Simulation summary

crystal, system, functional, remark, result
amorphous Ga-Zn oxide (Ga:Zn = 1:2), "O atom (bonded to 4 Zn; 3.02 Å from the defect) at interstitial H (charge -1; as H on metal; nearest metals Ga at 1.6 Å, Zn at 1.7 Å, Zn at 2.8 Å, Ga at 3.1 Å and Zn at 3.4 Å)", LAK on r²SCAN geometries, "such values missed their lab check; a learned potential made the glass; usually not the lowest form at this charge; includes a lasting rearrangement of the glass; the sign means little, as η is near 1", ¹⁷O quadrupole coupling constant (C_Q) -1.78 MHz
"In-Ga-Zn oxide (amorphous, 2:3:1 metal atomic ratio)", "O atom (bonded to 2 In and 2 Ga; 3.75 Å from the defect) at an O vacancy holding one H (charge -1; as H on metal; the missing O was bonded to 1 In and 2 Ga; nearest metals In at 1.8 Å, Ga at 1.8 Å, Ga at 2.4 Å, Zn at 2.8 Å and In at 2.9 Å)", r²SCAN, "such values missed their lab check; a learned potential made the glass; metals trap two of the electrons, and in HSE06 such forms are almost never as stable as charge +1", ¹⁷O quadrupole coupling constant (C_Q) 3.88 MHz; quadrupole asymmetry parameter η 0.89
amorphous In-Ga-O with In:Ga = 1:5, "O atom (bonded to 1 In and 2 Ga; 2.76 Å from the defect) at an O vacancy (charge +2; the missing O was bonded to 1 In and 2 Ga; nearest metals Ga at 2.1 Å, Ga at 2.4 Å, In at 2.5 Å, Ga at 3.6 Å and Ga at 3.6 Å)", LAK on r²SCAN geometries, such values missed their lab check; a learned potential made the glass; includes a lasting rearrangement of the glass, ¹⁷O quadrupole coupling constant (C_Q) 4.88 MHz
amorphous InGaZnO4, "O atom (bonded to 2 Ga and 1 Zn; 3.40 Å from the defect) at an O vacancy holding one H (charge -1; as H on metal; the missing O was bonded to 1 In and 2 Ga; nearest metals Ga at 1.7 Å, Ga at 1.8 Å, In at 2.4 Å, Zn at 2.8 Å and Zn at 3.2 Å)", r²SCAN, "such values missed their lab check; a learned potential made the glass; metals trap two of the electrons, and in HSE06 such forms are almost never as stable as charge +1", ¹⁷O quadrupole coupling constant (C_Q) 4.37 MHz; quadrupole asymmetry parameter η 0.22
amorphous In-Ga-O with In:Ga = 2:1, "O atom (bonded to 4 In; to 4 In and 1 Ga without the defect; 3.95 Å from the defect) at interstitial H (charge -1; as a hydroxyl; nearest metals In at 2.4 Å, In at 2.5 Å, In at 2.5 Å, In at 2.6 Å and Ga at 3.0 Å)", LAK on r²SCAN geometries, "such values missed their lab check; a learned potential made the glass; metals trap two of the electrons, and in HSE06 such forms are almost never as stable as charge +1; includes a lasting rearrangement of the glass; the sign means little, as η is near 1", ¹⁷O quadrupole coupling constant (C_Q) -1.28 MHz
amorphous In-Zn oxide (In:Zn = 5:1), "O atom (bonded to 3 In and 1 Zn; 2.29 Å from the defect) at an O vacancy holding one H (charge -1; as H on metal; the missing O was bonded to 4 In; nearest metals In at 1.7 Å, In at 2.4 Å, In at 2.4 Å, In at 2.8 Å and Zn at 3.4 Å)", HSE06 on r²SCAN geometries, "such values missed their lab check; a learned potential made the glass; metals trap two of the electrons, and in HSE06 such forms are almost never as stable as charge +1", ¹⁷O quadrupole coupling constant (C_Q) 3.41 MHz
amorphous In-Ga-Zn oxide (In:Ga:Zn = 1:3:6), "O atom (bonded to 1 Ga and 3 Zn; 3.64 Å from the defect) at interstitial H (charge -1; as a hydroxyl; nearest metals Ga at 2.3 Å, Zn at 2.3 Å, Zn at 2.6 Å, Zn at 2.7 Å and Zn at 2.8 Å)", r²SCAN, "such values missed their lab check; a learned potential made the glass; metals trap two of the electrons, and in HSE06 such forms are almost never as stable as charge +1", ¹⁷O quadrupole coupling constant (C_Q) 1.77 MHz; quadrupole asymmetry parameter η 0.88
"In-Ga-Zn oxide (amorphous, 10:1:1 metal atomic ratio)", "O atom (bonded to 3 In at 2.04 to 2.23 Å), no defects, quench #7", HSE06 on r²SCAN geometries, such values missed their lab check; a learned potential made the glass, ¹⁷O quadrupole coupling constant (C_Q) 6.06 MHz
amorphous Ga2O3, "O atom (bonded to 3 Ga; 2.94 Å from the defect) at an O vacancy (charge +2; the missing O was bonded to 3 Ga; nearest metals Ga at 1.8 Å, Ga at 2.1 Å, Ga at 2.4 Å, Ga at 2.8 Å and Ga at 3.3 Å)", r²SCAN, "such values missed their lab check; a learned potential made the glass; the structure isn't a minimum in HSE06; includes a lasting rearrangement of the glass; the sign means little, as η is near 1", ¹⁷O quadrupole coupling constant (C_Q) 4.58 MHz; quadrupole asymmetry parameter η 0.94
"In-Ga-Zn oxide (amorphous, 2:1:2 metal atomic ratio)", "O atom (bonded to 1 In and 3 Zn; 3.64 Å from the defect) at an O vacancy holding one H (charge +1; as H on metal; the missing O was bonded to 2 Ga and 1 Zn; nearest metals Ga at 1.7 Å, Zn at 2.1 Å, Ga at 2.8 Å, Zn at 2.9 Å and In at 3.4 Å)", LAK on r²SCAN geometries, such values missed their lab check; a learned potential made the glass; includes a lasting rearrangement of the glass, ¹⁷O quadrupole coupling constant (C_Q) 2.13 MHz
"In-Ga-Zn oxide (amorphous, 3:1:2 metal atomic ratio)", "O atom (bonded to 2 In and 2 Zn; 2.96 Å from the defect) at an O vacancy (charge 0; the missing O was bonded to 2 In, 1 Ga and 1 Zn; nearest metals In at 1.7 Å, Ga at 1.8 Å, In at 2.7 Å, Zn at 2.7 Å and Ga at 3.6 Å)", r²SCAN, such values missed their lab check; a learned potential made the glass, ¹⁷O quadrupole coupling constant (C_Q) -3.99 MHz; quadrupole asymmetry parameter η 0.57
amorphous Ga-Zn-O with Ga:Zn = 5:1, "O atom (bonded to 2 Ga and 1 Zn; 3.40 Å from the defect) at interstitial H (charge -1; as H on metal; nearest metals Ga at 1.6 Å, Ga at 2.6 Å, Ga at 2.7 Å, Ga at 2.8 Å and Zn at 2.9 Å)", HSE06 on r²SCAN geometries, such values missed their lab check; a learned potential made the glass; usually not the lowest form at this charge, ¹⁷O quadrupole coupling constant (C_Q) 6.10 MHz
amorphous Ga-Zn-O with Ga:Zn = 1:1, "O atom (bonded to 2 Ga and 1 Zn; 3.23 Å from the defect) at an O vacancy (charge 0; the missing O was bonded to 1 Ga and 3 Zn; nearest metals Zn at 1.6 Å, Zn at 1.6 Å, Zn at 1.9 Å, Ga at 2.2 Å and Ga at 3.2 Å)", HSE06 on r²SCAN geometries, such values missed their lab check; a learned potential made the glass, ¹⁷O quadrupole coupling constant (C_Q) 5.53 MHz
amorphous In-Ga-O with In:Ga = 1:2, "O atom (bonded to 2 In and 1 Ga at 1.80 to 2.22 Å), no defects, quench #3", HSE06 on r²SCAN geometries, "such values missed their lab check; a learned potential made the glass; the sign means little, as η is near 1", ¹⁷O quadrupole coupling constant (C_Q) 4.18 MHz
amorphous Ga-Zn oxide (Ga:Zn = 2:1), "O atom (bonded to 2 Ga and 1 Zn; 3.08 Å from the defect) at interstitial H (charge -1; as a hydroxyl; nearest metals Zn at 2.3 Å, Ga at 2.4 Å, Zn at 2.9 Å, Ga at 2.9 Å and Ga at 3.1 Å)", HSE06 on r²SCAN geometries, such values missed their lab check; a learned potential made the glass; metals trap two of the electrons; includes a lasting rearrangement of the glass, ¹⁷O quadrupole coupling constant (C_Q) 5.58 MHz
amorphous In-Zn oxide (In:Zn = 1:5), "O atom (bonded to 4 Zn; 3.18 Å from the defect) at interstitial H (charge +1; as a hydroxyl; nearest metals Zn at 2.3 Å, Zn at 2.4 Å, Zn at 2.6 Å, Zn at 2.7 Å and Zn at 2.8 Å)", HSE06 on r²SCAN geometries, such values missed their lab check; a learned potential made the glass; includes a lasting rearrangement of the glass, ¹⁷O quadrupole coupling constant (C_Q) -1.98 MHz
amorphous In-Zn-O with In:Zn = 2:1, "O atom (bonded to 4 In; 2.88 Å from the defect) at interstitial H (charge +1; as a hydroxyl; nearest metals Zn at 2.4 Å, In at 2.6 Å, In at 2.7 Å, In at 2.7 Å and Zn at 3.0 Å)", HSE06 on r²SCAN geometries, such values missed their lab check; a learned potential made the glass; includes a lasting rearrangement of the glass, ¹⁷O quadrupole coupling constant (C_Q) 2.59 MHz
amorphous In-Ga-Zn oxide (In:Ga:Zn = 2:1:1), "O atom (bonded to 3 In and 1 Ga; 3.68 Å from the defect) at an O vacancy holding one H (charge -1; as H on metal; the missing O was bonded to 3 In and 1 Zn; nearest metals Zn at 1.7 Å, In at 1.9 Å, In at 2.0 Å, In at 2.4 Å and Ga at 3.7 Å)", HSE06 on r²SCAN geometries, "such values missed their lab check; a learned potential made the glass; it may ionize in a larger cell; metals trap two of the electrons, and in HSE06 such forms are almost never as stable as charge +1", ¹⁷O quadrupole coupling constant (C_Q) -1.97 MHz
"In-Ga-Zn oxide (amorphous, 1:4:1 metal atomic ratio)", "O atom (bonded to 2 Ga at 1.83 to 1.88 Å), no defects, quench #7", HSE06 on r²SCAN geometries, such values missed their lab check; a learned potential made the glass, ¹⁷O quadrupole coupling constant (C_Q) 6.49 MHz
"In-Ga-Zn oxide (amorphous, 4:1:1 metal atomic ratio)", "O atom (bonded to 2 In and 1 Ga; 3.20 Å from the defect) at interstitial H (charge -1; as H on metal; nearest metals In at 1.8 Å, In at 3.1 Å, In at 3.4 Å, In at 3.5 Å and In at 3.5 Å)", LAK on r²SCAN geometries, such values missed their lab check; a learned potential made the glass; usually not the lowest form at this charge, ¹⁷O quadrupole coupling constant (C_Q) 4.70 MHz
amorphous In-Ga-O with In:Ga = 1:1, "O atom (bonded to 2 In and 1 Ga; 3.80 Å from the defect) at an O vacancy holding one H (charge +1; as H on metal; the missing O was bonded to 3 Ga; nearest metals Ga at 1.7 Å, Ga at 2.0 Å, Ga at 2.3 Å, Ga at 3.3 Å and In at 3.5 Å)", LAK on r²SCAN geometries, such values missed their lab check; a learned potential made the glass, ¹⁷O quadrupole coupling constant (C_Q) 4.60 MHz
amorphous In-Ga-Zn oxide (In:Ga:Zn = 3:2:1), "O atom (bonded to 2 In and 1 Ga; 3.34 Å from the defect) at an O vacancy holding one H (charge +1; as H on metal; the missing O was bonded to 2 In and 1 Ga; nearest metals Ga at 1.8 Å, In at 2.2 Å, In at 2.3 Å, In at 3.6 Å and Ga at 3.7 Å)", LAK on r²SCAN geometries, such values missed their lab check; a learned potential made the glass, ¹⁷O quadrupole coupling constant (C_Q) -3.40 MHz
"In-Ga-Zn oxide (amorphous, 5:1:6 metal atomic ratio)", "O atom (bonded to 3 In and 1 Zn at 2.19 to 2.27 Å), no defects, quench #7", r²SCAN, such values missed their lab check; a learned potential made the glass, ¹⁷O quadrupole coupling constant (C_Q) 2.96 MHz; quadrupole asymmetry parameter η 0.33
"In-Ga-Zn oxide (amorphous, 3:1:1 metal atomic ratio)", "O atom (bonded to 2 In and 1 Ga; 2.71 Å from the defect) at an O vacancy holding one H (charge -1; as H on metal; the missing O was bonded to 3 In and 1 Zn; nearest metals In at 2.0 Å, Zn at 2.2 Å, In at 2.3 Å, In at 2.3 Å and Ga at 3.0 Å)", LAK on r²SCAN geometries, "such values missed their lab check; a learned potential made the glass; it may ionize in a larger cell; metals trap two of the electrons, and in HSE06 such forms are almost never as stable as charge +1; includes a lasting rearrangement of the glass", ¹⁷O quadrupole coupling constant (C_Q) 4.25 MHz
am-In₂O₃, "O atom (bonded to 4 In; 2.80 Å from the defect) at an O vacancy with one H 2.1 Å away (charge -1; as H on metal; the missing O was bonded to 3 In; the metals nearest to the vacant site are In at 1.6 Å, In at 1.8 Å, In at 2.1 Å, In at 3.6 Å and In at 3.8 Å)", HSE06 on r²SCAN geometries, "such values missed their lab check; a learned potential made the glass; it may ionize in a larger cell; metals trap two of the electrons, and in HSE06 such forms are almost never as stable as charge +1", ¹⁷O quadrupole coupling constant (C_Q) 2.41 MHz
amorphous In-Ga-O with In:Ga = 3:1, "O atom (bonded to 4 In; 2.51 Å from the defect) at an O vacancy with one H 2.3 Å away (charge -1; as H on metal; the missing O was bonded to 3 In; the metals nearest to the vacant site are In at 1.3 Å, In at 2.0 Å, In at 2.5 Å, In at 3.7 Å and In at 3.8 Å)", LAK on r²SCAN geometries, "such values missed their lab check; a learned potential made the glass; the structure isn't a minimum in HSE06; it may ionize in a larger cell; metals trap two of the electrons, and in HSE06 such forms are almost never as stable as charge +1; the sign means little, as η is near 1", ¹⁷O quadrupole coupling constant (C_Q) 2.65 MHz
amorphous In-Zn-O with In:Zn = 1:3, "O atom (bonded to 1 In and 3 Zn; 3.13 Å from the defect) at an O vacancy (charge 0; the missing O was bonded to 2 In and 1 Zn; nearest metals Zn at 1.2 Å, In at 1.9 Å, In at 2.1 Å, Zn at 3.2 Å and Zn at 3.4 Å)", r²SCAN, such values missed their lab check; a learned potential made the glass, ¹⁷O quadrupole coupling constant (C_Q) 2.22 MHz; quadrupole asymmetry parameter η 0.67
amorphous Ga-Zn oxide (Ga:Zn = 1:5), "O atom (bonded to 2 Ga and 1 Zn; to 2 Ga and 2 Zn without the defect; 2.79 Å from the defect) at an O vacancy holding two H (charge 0; as two H on metals; the missing O was bonded to 2 Ga and 1 Zn; nearest metals Ga at 1.8 Å, Zn at 2.0 Å, Ga at 2.8 Å, Zn at 3.2 Å and Zn at 3.3 Å)", HSE06 on r²SCAN geometries, "such values missed their lab check; a learned potential made the glass; includes a lasting rearrangement of the glass; the sign means little, as η is near 1", ¹⁷O quadrupole coupling constant (C_Q) -5.39 MHz
"In-Ga-Zn oxide (amorphous, 1:1:4 metal atomic ratio)", "O atom (bonded to 1 Ga and 2 Zn; 3.26 Å from the defect) at an O vacancy (charge +2; the missing O was bonded to 1 In and 2 Zn; nearest metals Zn at 1.9 Å, Zn at 2.2 Å, Zn at 2.6 Å, In at 3.0 Å and In at 3.4 Å)", LAK on r²SCAN geometries, such values missed their lab check; a learned potential made the glass, ¹⁷O quadrupole coupling constant (C_Q) 3.53 MHz